DFT results

When C$_{3}$N$_{2}$Ti$_{6}$ in C2/m is calculated with GFN1-xTB (tight binding), the cell volume per atom is 10.4 Å3/atom.
When FeMn$_{2}$Si$_{3}$ in Cmmm is calculated with PBEsol, the cell volume per atom is 13.1 Å3/atom.
When O$_{8}$Sc$_{4}$Ti in C2/m is calculated with r2SCAN, the cell volume per atom is 12.2 Å3/atom.
We ran LDA on cesium hydrosulfide (CsHS) in P2$_{1}$/m and found that its cell volume per atom is 27.0 Å3/atom.
When AgBa$_{2}$CuMg$_{2}$ in Imma is calculated with HSE12s, the cell volume per atom is 32.4 Å3/atom.
When ordered Lu$_{2}$Te$_{2.5}$S$_{0.5}$ in Pm is calculated with PBEsol, the cell volume per atom is 30.7 Å3/atom.
When ordered In$_{0.5}$Ga$_{0.5}$As in Cm is calculated with r²SCAN+D4, the cell volume per atom is 25.3 Å3/atom.
When Sr4CdO5 in I4/mmm is calculated with PBEsol+D3(BJ), the cell volume per atom is 15.6 Å3/atom.
When InSnF5 in Immm (-0.75% biaxial strain in the (001) plane) is calculated with BEEF-vdW, the cell volume per atom is 21.8 Å3/atom.
We ran rSCAN on Ge$_{2}$Sb$_{2}$TiZr in P4mm and found that its cell volume per atom is 19.9 Å3/atom.
We ran LDA on ordered Ge$_{0.5}$Sn$_{0.5}$S in C2/m and found that its cell volume per atom is 20.9 Å3/atom.
When In$_{2}$Pt$_{2}$Sr in I4/mmm is calculated with PBEsol, the cell volume per atom is 22.6 Å3/atom.